Compound & Space group & Case & Functional & Remark & Result \\
\hline
HfO2 & Pca21 & F on O's site next to Sc on Hf's site, charge +1, spin 1/2, on the O site with 3 Hf at a mean 2.10 Å, about C1 symmetry & PBEsol on HSE06 geometries & a lower, rearranged state exists; the electron may be partly the host's own & total fluorine spin population 0.00 electrons; total hafnium spin population -0.03 electrons; total oxygen spin population 1.04 electrons; total scandium spin population -0.01 electrons \\
OH-terminated α-cristobalite SiO$_2$(101) with 4.9 single Si-OH groups per nm² & - & band of the Si-O stretch of OH bonded to Si (mixed with the bend of OH bonded to Si; motion of the slab's own bonds; 5 modes per cell) at the reacting site before the step O-H* + InMe3 → O-InMe2* + CH4, A$_{cell}$ = 1.6 nm² & GGA-PBEsol & - & mean bond distance of the stretching bonds 1.641 angstrom \\
OH-terminated amorphous InGaZnO$_4$ (6.9 OH nm⁻²) & - & reaction OH* + AcOH → OAc* + H2O (surface group's replacement), lateral cell size 1.16 nm² & HSE06-D3(BJ)//r2SCAN+rVV10 & one patch of a glass that a learned potential made & computed energy gap of the unreacted thin slab including surface states 3.01 eV; energy of the slab's highest occupied state with respect to vacuum prior to reaction -6.69 eV; vacuum-aligned lowest empty level of the slab before the surface reaction -3.68 eV; computed E$_{gap}$ (thin slab, incl. surface states, TS) 3.01 eV; computed band gap of the thin slab after the reaction step (surface states included, any gas-phase product removed) 2.96 eV; highest occupied level of the slab relative to the vacuum level after the reaction and removal of any gaseous product -6.44 eV \\
zinc-blende GaP & F-43m & O on P's site next to S on P's site, charge +1, spin 1/2, about Cs symmetry, nucleus: Ga with 4 P at 2.35 to 2.36 Å, 3.93 Å from the atom with the most spin, mean of 2 alike & HSE & this charge is never the stable one; the isotropic part lacks core polarization & smallest-magnitude principal value of the ⁶⁹Ga hyperfine tensor 75.9 MHz; middle principal value of A(⁶⁹Ga) by magnitude 77.7 MHz; largest-magnitude principal value of the ⁶⁹Ga hyperfine tensor 93.4 MHz \\